CsAg(SeO₄)₂ (space group C2/m, No. 12) was studied in r2SCAN, where its electric field gradient Vzz at Cs equals 9.95 ×10²¹ V/m², its electric field gradient asymmetry η at the cesium nucleus equals 0.07, its Cs NQCC (absolute value) equals 0.826 MHz, its highest NQR transition frequency for Cs equals 0.177 MHz, its electric field gradient Vzz at Ag equals -9.73 ×10²¹ V/m² and its electric field gradient asymmetry η at the silver nucleus equals 0.10.